Crystal	System	Theory	Wiberg bond order from calcium to the ligand's carbonyl O	Calcium–hydroxo Wiberg bond order (WBO)	WBI_min(Ca–OH2)	Ca–H₂O Wiberg bond order (highest value)
aqueous [Ca(C5H7O2)(OH)(H2O)3]	distorted octahedral, singlet, ligand bound by 2 carbonyl O; ligand, in any protonation state: acetylacetonate	ωB97M-V/SMD//B3LYP-D4 with no outer waters	0.08	0.10	0.05	0.06